Relaxed structures from a DFT study of CH3O adsorbed on Ir(111) precovered with 2.9 PF3 per nm²

They can include metastable forms and reference structures, such as a clean host or a free molecule. Learned potentials proposed many of the starting structures, and made any amorphous part.

A slab (CF9H3Ir96OP3), relaxed in rev-vdW-DF2 with the first 64 atoms held:
113
Lattice="10.9144 0 0 -5.4572 9.4522 0 0 0 27.5" pbc="T T F"
Ir 1.364 0.788 6
Ir 4.093 0.788 6
Ir 6.822 0.788 6
Ir 9.55 0.788 6
Ir 0 3.151 6
Ir 2.729 3.151 6
Ir 5.457 3.151 6
Ir 8.186 3.151 6
Ir -1.364 5.514 6
Ir 1.364 5.514 6
Ir 4.093 5.514 6
Ir 6.822 5.514 6
Ir -2.729 7.877 6
Ir 0 7.877 6
Ir 2.729 7.877 6
Ir 5.457 7.877 6
Ir 0 0 8.228
Ir 2.729 0 8.228
Ir 5.457 0 8.228
Ir 8.186 0 8.228
Ir -1.364 2.363 8.228
Ir 1.364 2.363 8.228
Ir 4.093 2.363 8.228
Ir 6.822 2.363 8.228
Ir -2.729 4.726 8.228
Ir 0 4.726 8.228
Ir 2.729 4.726 8.228
Ir 5.457 4.726 8.228
Ir -4.093 7.089 8.228
Ir -1.364 7.089 8.228
Ir 1.364 7.089 8.228
Ir 4.093 7.089 8.228
Ir 0 1.575 10.456
Ir 2.729 1.575 10.456
Ir 5.457 1.575 10.456
Ir 8.186 1.575 10.456
Ir -1.364 3.938 10.456
Ir 1.364 3.938 10.456
Ir 4.093 3.938 10.456
Ir 6.822 3.938 10.456
Ir -2.729 6.301 10.456
Ir 0 6.301 10.456
Ir 2.729 6.301 10.456
Ir 5.457 6.301 10.456
Ir -4.093 8.665 10.456
Ir -1.364 8.665 10.456
Ir 1.364 8.665 10.456
Ir 4.093 8.665 10.456
Ir 1.364 0.788 12.684
Ir 4.093 0.788 12.684
Ir 6.822 0.788 12.684
Ir 9.55 0.788 12.684
Ir 0 3.151 12.684
Ir 2.729 3.151 12.684
Ir 5.457 3.151 12.684
Ir 8.186 3.151 12.684
Ir -1.364 5.514 12.684
Ir 1.364 5.514 12.684
Ir 4.093 5.514 12.684
Ir 6.822 5.514 12.684
Ir -2.729 7.877 12.684
Ir 0 7.877 12.684
Ir 2.729 7.877 12.684
Ir 5.457 7.877 12.684
Ir 1.376 2.342 14.926
Ir 4.076 2.335 14.919
Ir -1.355 2.372 14.904
Ir 6.825 2.353 14.891
Ir -2.71 4.724 14.904
Ir -0.013 4.716 14.906
Ir 2.731 4.727 14.893
Ir 5.462 4.726 14.892
Ir -4.084 7.094 14.885
Ir -1.36 7.092 14.902
Ir 1.365 7.088 14.886
Ir 4.098 7.107 14.905
Ir -2.72 9.45 14.928
Ir -0.01 9.44 14.912
Ir 2.74 9.448 14.909
Ir 5.452 9.448 14.915
Ir 0.001 1.572 17.063
Ir 5.491 1.585 17.064
Ir 8.171 1.576 17.062
Ir 6.809 3.931 17.067
Ir 1.387 3.958 17.062
Ir 4.121 3.952 17.059
Ir -2.744 6.309 17.061
Ir 0.033 6.29 17.057
Ir 2.729 6.285 17.066
Ir 5.479 6.276 17.069
Ir -4.091 8.64 17.059
Ir 1.378 8.651 17.067
Ir 2.73 1.617 17.181
Ir -1.363 3.937 17.298
Ir -1.339 8.645 17.286
Ir 4.104 8.651 17.298
O 2.65 1.537 19.152
P -1.471 3.954 19.45
P -1.263 8.564 19.452
P 4.115 8.622 19.453
H 3.867 3.132 19.741
H 2.109 3.472 19.71
C 2.864 2.689 19.928
F -0.473 7.359 20.099
F 10.608 0.061 20.229
F 9.003 2.65 20.213
F -2.445 4.959 20.169
F 4.388 7.267 20.203
F 2.819 9.047 20.236
F 4.894 0.257 20.268
F -0.182 4.27 20.295
F -2.578 8.411 20.292
H 2.79 2.397 20.99

A slab (CF9H3Ir96OP3), relaxed in rev-vdW-DF2 with the first 64 atoms held:
113
Lattice="10.9144 0 0 -5.4572 9.4522 0 0 0 27.5" pbc="T T F"
Ir 1.364 0.788 6
Ir 4.093 0.788 6
Ir 6.822 0.788 6
Ir 9.55 0.788 6
Ir 0 3.151 6
Ir 2.729 3.151 6
Ir 5.457 3.151 6
Ir 8.186 3.151 6
Ir -1.364 5.514 6
Ir 1.364 5.514 6
Ir 4.093 5.514 6
Ir 6.822 5.514 6
Ir -2.729 7.877 6
Ir 0 7.877 6
Ir 2.729 7.877 6
Ir 5.457 7.877 6
Ir 0 0 8.228
Ir 2.729 0 8.228
Ir 5.457 0 8.228
Ir 8.186 0 8.228
Ir -1.364 2.363 8.228
Ir 1.364 2.363 8.228
Ir 4.093 2.363 8.228
Ir 6.822 2.363 8.228
Ir -2.729 4.726 8.228
Ir 0 4.726 8.228
Ir 2.729 4.726 8.228
Ir 5.457 4.726 8.228
Ir -4.093 7.089 8.228
Ir -1.364 7.089 8.228
Ir 1.364 7.089 8.228
Ir 4.093 7.089 8.228
Ir 0 1.575 10.456
Ir 2.729 1.575 10.456
Ir 5.457 1.575 10.456
Ir 8.186 1.575 10.456
Ir -1.364 3.938 10.456
Ir 1.364 3.938 10.456
Ir 4.093 3.938 10.456
Ir 6.822 3.938 10.456
Ir -2.729 6.301 10.456
Ir 0 6.301 10.456
Ir 2.729 6.301 10.456
Ir 5.457 6.301 10.456
Ir -4.093 8.665 10.456
Ir -1.364 8.665 10.456
Ir 1.364 8.665 10.456
Ir 4.093 8.665 10.456
Ir 1.364 0.788 12.684
Ir 4.093 0.788 12.684
Ir 6.822 0.788 12.684
Ir 9.55 0.788 12.684
Ir 0 3.151 12.684
Ir 2.729 3.151 12.684
Ir 5.457 3.151 12.684
Ir 8.186 3.151 12.684
Ir -1.364 5.514 12.684
Ir 1.364 5.514 12.684
Ir 4.093 5.514 12.684
Ir 6.822 5.514 12.684
Ir -2.729 7.877 12.684
Ir 0 7.877 12.684
Ir 2.729 7.877 12.684
Ir 5.457 7.877 12.684
Ir 6.837 2.346 14.899
Ir 9.542 2.344 14.903
Ir 1.355 2.367 14.888
Ir 4.109 2.365 14.888
Ir -2.722 4.72 14.878
Ir 0.001 4.733 14.905
Ir 2.735 4.735 14.885
Ir 5.466 4.734 14.907
Ir -1.356 7.081 14.91
Ir 1.36 7.08 14.916
Ir 4.104 7.081 14.912
Ir 6.819 7.078 14.92
Ir -5.431 9.426 14.935
Ir -2.725 9.442 14.88
Ir -0.016 9.422 14.931
Ir 2.734 9.449 14.921
Ir 2.738 1.628 17.043
Ir -2.715 6.222 17.038
Ir 0.029 1.579 17.073
Ir 5.449 1.574 17.061
Ir -1.355 3.922 17.064
Ir 1.385 3.919 17.064
Ir 4.095 3.925 17.066
Ir 6.838 3.917 17.067
Ir 2.742 6.289 17.073
Ir -4.065 8.698 17.129
Ir -1.375 8.698 17.129
Ir 1.368 8.659 17.075
Ir 4.112 8.651 17.075
Ir 8.196 1.563 17.3
Ir 0.014 6.285 17.302
Ir 5.473 6.283 17.308
O -2.707 8.477 18.801
H 2.76 1.007 19.523
P 8.182 1.573 19.452
P 5.435 6.212 19.457
P 0.025 6.269 19.453
C -2.685 9.412 19.889
F 8.803 0.358 20.236
F 6.808 1.641 20.219
F 8.918 2.728 20.227
F 0.936 5.244 20.22
F 6.575 5.447 20.226
F 4.207 5.563 20.196
F -1.312 5.998 20.235
F 0.462 7.569 20.232
F 5.487 7.554 20.28
H -3.573 9.235 20.513
H -1.765 9.243 20.47

A slab (CF9H3Ir96OP3), relaxed in rev-vdW-DF2 with the first 64 atoms held:
113
Lattice="10.9144 0 0 -5.4572 9.4522 0 0 0 27.5" pbc="T T F"
Ir 1.364 0.788 6
Ir 4.093 0.788 6
Ir 6.822 0.788 6
Ir 9.55 0.788 6
Ir 0 3.151 6
Ir 2.729 3.151 6
Ir 5.457 3.151 6
Ir 8.186 3.151 6
Ir -1.364 5.514 6
Ir 1.364 5.514 6
Ir 4.093 5.514 6
Ir 6.822 5.514 6
Ir -2.729 7.877 6
Ir 0 7.877 6
Ir 2.729 7.877 6
Ir 5.457 7.877 6
Ir 0 0 8.228
Ir 2.729 0 8.228
Ir 5.457 0 8.228
Ir 8.186 0 8.228
Ir -1.364 2.363 8.228
Ir 1.364 2.363 8.228
Ir 4.093 2.363 8.228
Ir 6.822 2.363 8.228
Ir -2.729 4.726 8.228
Ir 0 4.726 8.228
Ir 2.729 4.726 8.228
Ir 5.457 4.726 8.228
Ir -4.093 7.089 8.228
Ir -1.364 7.089 8.228
Ir 1.364 7.089 8.228
Ir 4.093 7.089 8.228
Ir 0 1.575 10.456
Ir 2.729 1.575 10.456
Ir 5.457 1.575 10.456
Ir 8.186 1.575 10.456
Ir -1.364 3.938 10.456
Ir 1.364 3.938 10.456
Ir 4.093 3.938 10.456
Ir 6.822 3.938 10.456
Ir -2.729 6.301 10.456
Ir 0 6.301 10.456
Ir 2.729 6.301 10.456
Ir 5.457 6.301 10.456
Ir -4.093 8.665 10.456
Ir -1.364 8.665 10.456
Ir 1.364 8.665 10.456
Ir 4.093 8.665 10.456
Ir 1.364 0.788 12.684
Ir 4.093 0.788 12.684
Ir 6.822 0.788 12.684
Ir 9.55 0.788 12.684
Ir 0 3.151 12.684
Ir 2.729 3.151 12.684
Ir 5.457 3.151 12.684
Ir 8.186 3.151 12.684
Ir -1.364 5.514 12.684
Ir 1.364 5.514 12.684
Ir 4.093 5.514 12.684
Ir 6.822 5.514 12.684
Ir -2.729 7.877 12.684
Ir 0 7.877 12.684
Ir 2.729 7.877 12.684
Ir 5.457 7.877 12.684
Ir 0.004 0.007 14.914
Ir 5.454 0.008 14.948
Ir 6.818 2.349 14.903
Ir -1.35 2.353 14.905
Ir 1.356 2.354 14.907
Ir 4.085 2.354 14.881
Ir -2.718 4.725 14.881
Ir 0.021 4.73 14.884
Ir 5.444 4.721 14.899
Ir -4.09 7.093 14.892
Ir -1.347 7.106 14.899
Ir 1.377 7.088 14.91
Ir 4.088 7.083 14.908
Ir -2.716 9.446 14.901
Ir 2.735 9.445 14.893
Ir 2.753 4.725 14.958
Ir 2.699 1.557 17.039
Ir 6.886 3.965 17.046
Ir 5.465 1.596 17.118
Ir 8.188 1.568 17.071
Ir 1.353 3.932 17.066
Ir 4.12 3.892 17.13
Ir -1.355 3.957 17.06
Ir -2.722 6.285 17.059
Ir 0.006 6.272 17.066
Ir 5.496 6.298 17.064
Ir -4.092 8.629 17.067
Ir 1.394 8.678 17.075
Ir 4.097 8.657 17.069
Ir -0.006 1.571 17.308
Ir 2.744 6.298 17.311
Ir -1.354 8.653 17.302
O 4.713 2.67 18.822
H 6.429 3.743 19.429
P -0.031 1.588 19.46
P 2.771 6.315 19.46
P -1.378 8.546 19.453
C 5.576 3.163 19.851
F 10.644 0.243 20.24
F 1.238 2.08 20.246
F -1.103 2.462 20.211
F 2.164 5.095 20.248
F 4.151 6.385 20.218
F -1.128 7.165 20.167
F 2.04 7.465 20.248
F -2.678 8.957 20.24
F -0.35 9.399 20.285
H 5.973 2.307 20.415
H 4.99 3.822 20.509

A slab (CF9H3Ir96OP3), relaxed in rev-vdW-DF2 with the first 64 atoms held:
113
Lattice="10.9144 0 0 -5.4572 9.4522 0 0 0 27.5" pbc="T T F"
Ir 1.364 0.788 6
Ir 4.093 0.788 6
Ir 6.822 0.788 6
Ir 9.55 0.788 6
Ir 0 3.151 6
Ir 2.729 3.151 6
Ir 5.457 3.151 6
Ir 8.186 3.151 6
Ir -1.364 5.514 6
Ir 1.364 5.514 6
Ir 4.093 5.514 6
Ir 6.822 5.514 6
Ir -2.729 7.877 6
Ir 0 7.877 6
Ir 2.729 7.877 6
Ir 5.457 7.877 6
Ir 0 0 8.228
Ir 2.729 0 8.228
Ir 5.457 0 8.228
Ir 8.186 0 8.228
Ir -1.364 2.363 8.228
Ir 1.364 2.363 8.228
Ir 4.093 2.363 8.228
Ir 6.822 2.363 8.228
Ir -2.729 4.726 8.228
Ir 0 4.726 8.228
Ir 2.729 4.726 8.228
Ir 5.457 4.726 8.228
Ir -4.093 7.089 8.228
Ir -1.364 7.089 8.228
Ir 1.364 7.089 8.228
Ir 4.093 7.089 8.228
Ir 0 1.575 10.456
Ir 2.729 1.575 10.456
Ir 5.457 1.575 10.456
Ir 8.186 1.575 10.456
Ir -1.364 3.938 10.456
Ir 1.364 3.938 10.456
Ir 4.093 3.938 10.456
Ir 6.822 3.938 10.456
Ir -2.729 6.301 10.456
Ir 0 6.301 10.456
Ir 2.729 6.301 10.456
Ir 5.457 6.301 10.456
Ir -4.093 8.665 10.456
Ir -1.364 8.665 10.456
Ir 1.364 8.665 10.456
Ir 4.093 8.665 10.456
Ir 1.364 0.788 12.684
Ir 4.093 0.788 12.684
Ir 6.822 0.788 12.684
Ir 9.55 0.788 12.684
Ir 0 3.151 12.684
Ir 2.729 3.151 12.684
Ir 5.457 3.151 12.684
Ir 8.186 3.151 12.684
Ir -1.364 5.514 12.684
Ir 1.364 5.514 12.684
Ir 4.093 5.514 12.684
Ir 6.822 5.514 12.684
Ir -2.729 7.877 12.684
Ir 0 7.877 12.684
Ir 2.729 7.877 12.684
Ir 5.457 7.877 12.684
Ir 0.007 0.004 14.898
Ir 5.463 0.018 14.906
Ir 8.193 -0.001 14.888
Ir -1.352 2.353 14.907
Ir 4.109 2.357 14.914
Ir 6.816 2.357 14.913
Ir 0.006 4.715 14.88
Ir 2.74 4.715 14.885
Ir 5.463 4.732 14.909
Ir 8.18 4.716 14.889
Ir -1.335 7.075 14.937
Ir 1.371 7.093 14.885
Ir 6.813 7.083 14.903
Ir -2.728 9.447 14.886
Ir 1.361 2.373 14.957
Ir 4.094 7.069 14.953
Ir 2.752 1.548 17.073
Ir 8.205 1.56 17.068
Ir -1.386 3.936 17.062
Ir 1.376 3.908 17.081
Ir 4.108 3.926 17.064
Ir 6.85 3.931 17.066
Ir -2.7 6.288 17.074
Ir -0.024 6.315 17.098
Ir 2.752 6.313 17.081
Ir -4.061 8.661 17.06
Ir -1.368 8.653 17.068
Ir 1.386 8.672 17.066
Ir 4.082 8.666 17.067
Ir 0.01 1.555 17.316
Ir 5.47 1.561 17.312
Ir 5.486 6.297 17.309
O 1.327 5.544 18.593
P -0.032 1.537 19.462
P 5.485 1.54 19.462
P 5.594 6.321 19.455
C 1.231 5.621 20.027
F 5.202 0.192 20.227
F 10.115 0.395 20.23
F 6.793 1.949 20.236
F -0.661 2.761 20.234
F 6.11 5.05 20.231
F 6.494 7.388 20.185
F 1.321 1.462 20.265
F 4.471 2.448 20.256
H 0.26 5.208 20.334
F 4.279 6.552 20.295
H 1.312 6.676 20.326
H 2.054 5.035 20.461

A slab (CF9H3Ir96OP3), relaxed in rev-vdW-DF2 with the first 64 atoms held:
113
Lattice="10.9144 0 0 -5.4572 9.4522 0 0 0 27.5" pbc="T T F"
Ir 1.364 0.788 6
Ir 4.093 0.788 6
Ir 6.822 0.788 6
Ir 9.55 0.788 6
Ir 0 3.151 6
Ir 2.729 3.151 6
Ir 5.457 3.151 6
Ir 8.186 3.151 6
Ir -1.364 5.514 6
Ir 1.364 5.514 6
Ir 4.093 5.514 6
Ir 6.822 5.514 6
Ir -2.729 7.877 6
Ir 0 7.877 6
Ir 2.729 7.877 6
Ir 5.457 7.877 6
Ir 0 0 8.228
Ir 2.729 0 8.228
Ir 5.457 0 8.228
Ir 8.186 0 8.228
Ir -1.364 2.363 8.228
Ir 1.364 2.363 8.228
Ir 4.093 2.363 8.228
Ir 6.822 2.363 8.228
Ir -2.729 4.726 8.228
Ir 0 4.726 8.228
Ir 2.729 4.726 8.228
Ir 5.457 4.726 8.228
Ir -4.093 7.089 8.228
Ir -1.364 7.089 8.228
Ir 1.364 7.089 8.228
Ir 4.093 7.089 8.228
Ir 0 1.575 10.456
Ir 2.729 1.575 10.456
Ir 5.457 1.575 10.456
Ir 8.186 1.575 10.456
Ir -1.364 3.938 10.456
Ir 1.364 3.938 10.456
Ir 4.093 3.938 10.456
Ir 6.822 3.938 10.456
Ir -2.729 6.301 10.456
Ir 0 6.301 10.456
Ir 2.729 6.301 10.456
Ir 5.457 6.301 10.456
Ir -4.093 8.665 10.456
Ir -1.364 8.665 10.456
Ir 1.364 8.665 10.456
Ir 4.093 8.665 10.456
Ir 1.364 0.788 12.684
Ir 4.093 0.788 12.684
Ir 6.822 0.788 12.684
Ir 9.55 0.788 12.684
Ir 0 3.151 12.684
Ir 2.729 3.151 12.684
Ir 5.457 3.151 12.684
Ir 8.186 3.151 12.684
Ir -1.364 5.514 12.684
Ir 1.364 5.514 12.684
Ir 4.093 5.514 12.684
Ir 6.822 5.514 12.684
Ir -2.729 7.877 12.684
Ir 0 7.877 12.684
Ir 2.729 7.877 12.684
Ir 5.457 7.877 12.684
Ir 0.005 0.011 14.901
Ir 8.193 0.001 14.889
Ir -1.352 2.357 14.905
Ir 1.359 2.354 14.905
Ir 4.097 2.366 14.895
Ir 6.832 2.372 14.903
Ir 0.004 4.718 14.887
Ir 2.735 4.736 14.911
Ir 5.468 4.718 14.905
Ir 8.182 4.714 14.906
Ir -1.357 7.095 14.916
Ir 1.378 7.082 14.909
Ir 4.089 7.08 14.909
Ir 6.82 7.085 14.891
Ir -2.709 9.442 14.923
Ir -0.004 9.441 14.918
Ir 2.75 1.589 17.064
Ir 5.461 1.57 17.057
Ir 8.184 1.55 17.065
Ir 1.368 3.94 17.064
Ir 4.096 3.911 17.069
Ir -1.34 3.952 17.064
Ir -2.727 6.297 17.06
Ir 0.003 6.28 17.065
Ir 5.48 6.312 17.064
Ir -4.097 8.637 17.059
Ir 1.386 8.675 17.066
Ir 4.1 8.667 17.064
Ir -1.37 8.657 17.197
Ir 0.009 1.572 17.304
Ir 6.83 3.931 17.308
Ir 2.738 6.301 17.302
O -1.326 8.786 19.158
P 0.04 1.534 19.457
P 6.863 3.923 19.459
P 2.784 6.313 19.456
H -2.734 7.359 19.743
H -1.02 6.837 19.842
C -1.702 7.701 19.971
F 0.972 0.509 20.201
F 9.626 1.225 20.24
F 6.267 2.7 20.243
F 0.464 2.827 20.245
F 8.246 4.012 20.209
F 3.036 4.967 20.229
F 6.128 5.071 20.247
F 3.848 7.2 20.2
F 1.517 6.787 20.258
H -1.661 8.044 21.019

A slab (F9Ir96P3), relaxed in rev-vdW-DF2 with the first 64 atoms held:
108
Lattice="10.9144 0 0 -5.4572 9.4522 0 0 0 27.5" pbc="T T F"
Ir 1.364 0.788 6
Ir 4.093 0.788 6
Ir 6.822 0.788 6
Ir 9.55 0.788 6
Ir 0 3.151 6
Ir 2.729 3.151 6
Ir 5.457 3.151 6
Ir 8.186 3.151 6
Ir -1.364 5.514 6
Ir 1.364 5.514 6
Ir 4.093 5.514 6
Ir 6.822 5.514 6
Ir -2.729 7.877 6
Ir 0 7.877 6
Ir 2.729 7.877 6
Ir 5.457 7.877 6
Ir 0 0 8.228
Ir 2.729 0 8.228
Ir 5.457 0 8.228
Ir 8.186 0 8.228
Ir -1.364 2.363 8.228
Ir 1.364 2.363 8.228
Ir 4.093 2.363 8.228
Ir 6.822 2.363 8.228
Ir -2.729 4.726 8.228
Ir 0 4.726 8.228
Ir 2.729 4.726 8.228
Ir 5.457 4.726 8.228
Ir -4.093 7.089 8.228
Ir -1.364 7.089 8.228
Ir 1.364 7.089 8.228
Ir 4.093 7.089 8.228
Ir 0 1.575 10.456
Ir 2.729 1.575 10.456
Ir 5.457 1.575 10.456
Ir 8.186 1.575 10.456
Ir -1.364 3.938 10.456
Ir 1.364 3.938 10.456
Ir 4.093 3.938 10.456
Ir 6.822 3.938 10.456
Ir -2.729 6.301 10.456
Ir 0 6.301 10.456
Ir 2.729 6.301 10.456
Ir 5.457 6.301 10.456
Ir -4.093 8.665 10.456
Ir -1.364 8.665 10.456
Ir 1.364 8.665 10.456
Ir 4.093 8.665 10.456
Ir 1.364 0.788 12.684
Ir 4.093 0.788 12.684
Ir 6.822 0.788 12.684
Ir 9.55 0.788 12.684
Ir 0 3.151 12.684
Ir 2.729 3.151 12.684
Ir 5.457 3.151 12.684
Ir 8.186 3.151 12.684
Ir -1.364 5.514 12.684
Ir 1.364 5.514 12.684
Ir 4.093 5.514 12.684
Ir 6.822 5.514 12.684
Ir -2.729 7.877 12.684
Ir 0 7.877 12.684
Ir 2.729 7.877 12.684
Ir 5.457 7.877 12.684
Ir 8.19 0.005 14.916
Ir 1.359 2.366 14.899
Ir 4.106 2.367 14.896
Ir 6.837 2.36 14.912
Ir 9.544 2.357 14.913
Ir -2.722 4.722 14.886
Ir 0.002 4.735 14.912
Ir 2.733 4.732 14.887
Ir 5.465 4.737 14.914
Ir -1.354 7.078 14.912
Ir 1.362 7.083 14.916
Ir 4.102 7.084 14.916
Ir 6.816 7.076 14.914
Ir -2.725 9.439 14.896
Ir 0.013 9.444 14.888
Ir 5.455 9.445 14.887
Ir 0.038 1.566 17.073
Ir 2.745 1.566 17.075
Ir 5.445 1.566 17.068
Ir -1.359 3.939 17.071
Ir 1.392 3.908 17.069
Ir 4.087 3.918 17.074
Ir 6.842 3.929 17.069
Ir -2.716 6.289 17.069
Ir 2.741 6.285 17.068
Ir -4.077 8.681 17.069
Ir -1.361 8.679 17.073
Ir 1.363 8.668 17.067
Ir 4.117 8.658 17.068
Ir 8.202 1.567 17.304
Ir 0.013 6.295 17.303
Ir 5.471 6.291 17.303
P 8.206 1.562 19.458
P 0.017 6.297 19.458
P 5.471 6.29 19.458
F 8.873 0.361 20.222
F 6.84 1.585 20.231
F 8.916 2.736 20.225
F 0.681 5.1 20.227
F 6.14 5.09 20.223
F -1.353 6.323 20.228
F 4.1 6.306 20.227
F 0.725 7.473 20.223
F 6.173 7.464 20.228
